DFT results

[GGA-PBEsol] MgRh3Y3Zn2 (Amm2): energy of formation = -0.66 eV/atom
[r²SCAN] Al2Ga2N3Sb (R3m): density of states within about 0.2 eV of the Fermi level = 0.131 states/eV per atom
[HSE] CdHg7S5Se3 (P3m1) (remark: doubtful: it includes the strain energy of another functional's geometry): energy of formation = -0.31 eV/atom
[optPBE-vdW] Br2Cl2Rb2Zn (I4/mmm) (remark: without LO-TO splitting): top optical phonon = 189 cm-1
[GGA-PBEsol] B5P3As2 (C2): calculated band gap = 1.07 eV
[r²SCAN] AsC2Mn4Sn (P-6m2), on the lattice of Mn4GeC2As: density of states within about 0.2 eV of the Fermi level = 0.545 states/eV per atom, spin polarisation near the Fermi level = -10.21 %, largest spin moment on one atom = 2.165 μB
[GGA-PBEsol] Cu4Nb (I4/m): volume = 12.7 Å³/atom
[HSE] ordered Si0.1Ge0.9 (I-4m2): calculated smallest direct gap = 0.976 eV
[MACE-MPA-0 (machine-learned potential)] Ru2Si4Ti3V (Amm2), +3% uniaxial strain along [010], other dimensions held (remark: doubtful: it relaxed to a cell whose proportions differ from the given one's by over 8%): energy relative to the unstrained cell = 11.51 meV/atom, uniaxial stress, positive in tension = 8.291 GPa
[GGA-PBEsol] B4Ta3Ti (Pmm2), -2.4% uniaxial strain along [001]: volume = 10.8 Å³/atom
[SCAN+rVV10] Pt6SnTa (P4/mmm): energy of formation = -0.59 eV/atom
[r²SCAN] AuCa2IO2 (R-3m), -0.75% biaxial strain in the (10-10) plane: lattice constant a = 3.894 Å, lattice constant c = 29.52 Å, density = 5.642 g/cm³, mean distance to the nearest neighbour = 2.318 Å, shortest distance from O to its first shell of neighbours = 2.013 Å, longest distance from O to its first shell of neighbours = 2.013 Å
[PET-OMAD-S (machine-learned potential)] Cd6LaSc (P4/mmm): bulk modulus = 58 GPa
[HSE] AlEu2Zn7 (P-4m2): volume = 20.5 Å³/atom
[optB88-vdW] Cs2SeI6 (Fm-3m): volume = 43.4 Å³/atom
[GGA-PBEsol] CoGaS7Y3 (P6_3), spins alternating (0001) planes (remark: doubtful: the gap is so narrow that the bands may be crossed or inverted): calculated band gap = 0.07 eV
[rev-vdW-DF2] Bi2Se9Si3 (P6_3/m): hole mass (harmonic mean over directions) = 1.273 m_e
[vdW-DF2] Fe2Se6Sr (P-31m), at 0.5 GPa (remark: doubtful: the cell's symmetry or starting geometry may have kept it from a lower structure): net moment = 0.42 μB/atom
[HSE] Be2S2SeZn (Cmc2_1): calculated smallest direct gap = 4.546 eV
[GGA-PBEsol] OsInO4 (P21/c) (remark: doubtful): volume = 11.8 Å³/atom
[LDA] Ta2TiSiC4 (P3m1): density of states within about 0.2 eV of the Fermi level = 0.474 states/eV per atom
[r²SCAN+rVV10] NS3Sn (R-3): density of states within about 0.2 eV of the Fermi level = 0.223 states/eV per atom
[r²SCAN+D3(BJ)] C22H18O2 (P-1), at 0.5 GPa (remark: doubtful): hole mass (harmonic mean over directions) = 3.776 m_e
[r²SCAN+rVV10] CrNbTaTiW4 (R-3m), R-3m order with 100% unlike pairs: volume = 15.7 Å³/atom